DFT results

| Compound | Space group | Method | Remark | net magnetization [μ_B/atom] |
|---|---|---|---|---|
| Ni1 Si1 Sr2 | R3m | DFT-r2SCAN | the magnetic order is undecided | 0.03 |